r2SCAN predicts that KCu3Sb5 in P6/mmm has a net spin moment of 0.00 μB per atom.